{"compound": "MoRe2Se2Te4", "space_group": "#156", "method": "HSE06", "mean density of states in a window of roughly ±0.2 eV centred on EF [states/eV per atom]": 0.295, "near-EF spin polarization [%]": 79.65, "maximum site-projected spin moment [μ_B]": 1.013}
{"compound": "MgZrPd2", "space_group": "P63/mmc", "method": "vdW-DF-cx", "mean density of states in a window of roughly ±0.2 eV centred on EF [states/eV per atom]": 0.644}
{"compound": "HgCoRhTa", "space_group": "#119", "method": "BLYP", "mean density of states in a window of roughly ±0.2 eV centred on EF [states/eV per atom]": 0.455, "average electron speed at the Fermi level [10⁵ m/s]": 4.674}
{"compound": "Cu2AuGeTe4", "space_group": "#121", "method": "HSE06", "mean density of states in a window of roughly ±0.2 eV centred on EF [states/eV per atom]": 0.401}